Calculated properties

* Ag2HgGeSSe3 (Cm): r²SCAN (remark: doubtful: the gap is so narrow that the bands may be inverted) directionally averaged hole effective mass (harmonic mean) 0.199 m_0
* Al3GaO4 (#5), +2% biaxial strain in the (001) plane, other dimensions held: DFT-LDA directionally averaged hole effective mass (harmonic mean) 1.287 m_0
* Li2CdSiS2Se2 (C2): r²SCAN directionally averaged hole effective mass (harmonic mean) 1.354 m_0, G_Hill 18.91 GPa, E_Hill 49.40 GPa, Poisson's ratio (Voigt–Reuss–Hill average) 0.306, polycrystalline P-wave velocity 4.377 km/s
* C4H6N6O3 (#15), +2.4% biaxial strain in the (001) plane, other dimensions held: r²SCAN directionally averaged hole effective mass (harmonic mean) 4.442 m_0
* WMoTe4 (Cmm2): r2SCAN+rVV10 (remark: doubtful) directionally averaged hole effective mass (harmonic mean) 1.458 m_0
* LiAgC2 (#187): MN15-L directionally averaged hole effective mass (harmonic mean) 1.303 m_0
* C6H4S4 (#14), at 3 GPa: PBEsol+D3(BJ) directionally averaged hole effective mass (harmonic mean) 1.590 m_0
* corundum-type In2O3, +1.5% shear strain between [0001] and [1-100]: GLLB-SC (remark: doubtful) directionally averaged hole effective mass (harmonic mean) 1.540 m_0
* Lu4AlSiNO8 (#14): r²SCAN (remark: doubtful) directionally averaged hole effective mass (harmonic mean) 3.943 m_0
* cinnabar-type HgSe: DFT-LDA directionally averaged hole effective mass (harmonic mean) 0.831 m_0; vs measured: HgSe (zinc blende, F-43m): hole mass = 0.78 m_e (single value)
* monoclinic Ga2S3, +1.12% shear strain between [001] and [010]: GLLB-SC directionally averaged hole effective mass (harmonic mean) 0.912 m_0
* C13H10N4O5 (#5), at 1 GPa: rVV10 (remark: doubtful) directionally averaged hole effective mass (harmonic mean) 2.809 m_0
* GeBr4 (#15), at 8 GPa: revTPSS directionally averaged hole effective mass (harmonic mean) 0.608 m_0
* MgBeZn2Se4 (#39): GGA-PBEsol directionally averaged hole effective mass (harmonic mean) 0.350 m_0, total energy with respect to the I-42m-ordered phase 8.169 meV atom⁻¹
* MgHgSn2O6 (#146): GGA-PBEsol directionally averaged hole effective mass (harmonic mean) 2.137 m_0
* C22H18O2 (P-1), at 3 GPa: r2SCAN+D3(BJ) (remark: doubtful) directionally averaged hole effective mass (harmonic mean) 3.021 m_0